First-principles data

Within PBE+D3(BJ), magnesium zinc chloride (Mg₂ZnCl₆) (space group C2/m) ((001)-plane biaxial strain: +2%) is found to have an energy relative to the unstrained structure of 4.292 meV per atom and a mean in-plane stress σ∥ (positive = tensile) of 1.672 GPa.
Within LDA, In4Se3S (space group Pm-3m) (+3% uniaxial strain along [111], other dimensions held) (remark: doubtful) is found to have an energy relative to the unstrained structure of 4.993 meV per atom.
CoNi7Al8 (space group Pmmm) (+1% biaxial strain in the (001) plane, other dimensions held) was studied in MACE-MPA-0 (machine-learned potential), where its energy relative to the unstrained structure equals 2.674 meV per atom and its mean in-plane stress σ∥ (positive = tensile) equals 3.487 GPa.
Within r2SCAN, magnesium cadmium zinc oxide (Mg₂CdZnO₄) (space group Pm) (+1.6% biaxial strain parallel to (001), zero out-of-plane strain) is found to have an energy relative to the unstrained structure of 5.260 meV per atom and a mean in-plane stress σ∥ (positive = tensile) of 3.983 GPa.
AlN (aluminum nitride) (space group F-43m) ((111)-plane biaxial strain: -2%) was studied in MEAM (force field), where its energy relative to the unstrained structure equals 10.46 meV per atom and its mean in-plane stress σ∥ (positive = tensile) equals -8.313 GPa.
Within PBE+D3(BJ), Pt₄SSe₄Te₃ (space group Pm) (+3.6% shear, axes [010] and [001]) is found to have an energy relative to the unstrained structure of 3.602 meV per atom and a σ_shear of 1.538 GPa.
Within MACE-MPA-0+D3(BJ) (machine-learned potential), Mo₂SSe₂Te (space group P3m1) ((0001)-plane biaxial strain: +1.5%) is found to have an energy relative to the unstrained structure of 5.023 meV per atom and a mean in-plane stress σ∥ (positive = tensile) of 2.496 GPa.
AsIn₂Sb (space group R3m) (uniaxial strain ε = +1% along [1-100]) was studied in PBEsol, where its energy relative to the unstrained structure equals 0.449 meV per atom and its axial stress under uniaxial loading (tensile positive) equals 0.500 GPa.
ZnSiN₂ (zinc silicon nitride) (space group P3m1) (+2.25% shear, axes [11-20] and [1-100]) was studied in PET-MAD-S 1.6 (machine-learned potential), where its energy relative to the unstrained structure equals 1.738 meV per atom and its σ_shear equals 2.385 GPa.
Within PBE, hafnium zirconium nitride (HfZr₃N₄) (space group P4/mmm) ((001)-plane biaxial strain: -2.4%) (remark: doubtful) is found to have an energy relative to the unstrained structure of 28.21 meV per atom.
Ti2PtNiSi4 (space group Pm) (+1.6% biaxial strain in the (001) plane) was studied in MACE-MPA-0 (machine-learned potential), where its energy relative to the unstrained structure equals 2.061 meV per atom and its mean in-plane stress σ∥ (positive = tensile) equals 1.398 GPa.
SnGe4SeTe4 (space group Cm) (-1% biaxial strain in the (010) plane) was studied in PET-OMAD-S (machine-learned potential), where its energy relative to the unstrained structure equals 1.281 meV per atom and its mean in-plane stress σ∥ (positive = tensile) equals -0.803 GPa.
PbSeSnTe (space group P4/mmm) ((001)-plane biaxial strain: +3.6%) was studied in WC, where its energy relative to the unstrained structure equals 31.58 meV per atom and its mean in-plane stress σ∥ (positive = tensile) equals 4.159 GPa.
indium gallium sulfide (InGaS₂) (space group P-6m2) (+4.5% biaxial strain parallel to (0001), zero out-of-plane strain) was studied in MACE-MPA-0+D3(BJ) (machine-learned potential), where its energy relative to the unstrained structure equals 30.27 meV per atom and its mean in-plane stress σ∥ (positive = tensile) equals 4.091 GPa.
Within LDA, SnSi3 (space group P3m1) (+1.6% uniaxial strain along [11-20]) is found to have an energy relative to the unstrained structure of 1.876 meV per atom and an axial stress under uniaxial loading (tensile positive) of 1.817 GPa.
FePd (iron palladium) (space group P6₃/mmc) ((0001)-plane biaxial strain: -1%) was studied in PBEsol (remark: doubtful), where its energy relative to the unstrained structure equals 3.223 meV per atom.